tetragonal La2Pt4AlGe3 in P-4m2 by r²SCAN -> reflection dip wavelength λ_dip 530 nm, reflectivity at the dip wavelength 40 %
tetragonal Sc10C3Sb4 in I4/mmm by r²SCAN -> reflection dip wavelength λ_dip 660 nm, reflectivity at the dip wavelength 29 %